- Ir4SbAs3Te4 (P1): MACE-MPA-0 (machine-learned potential) shear modulus (Hill average) 76.53 GPa, Young's modulus (Hill average) 191.7 GPa, highest zone-centre vibration of the computed cell 216.1 cm⁻¹, energy of mixing from IrAsTe and IrSbTe in the Pca21 structure 17.18 meV/atom, Poisson's ratio (Hill average) 0.252, longitudinal speed of sound in a polycrystal 4.641 km/s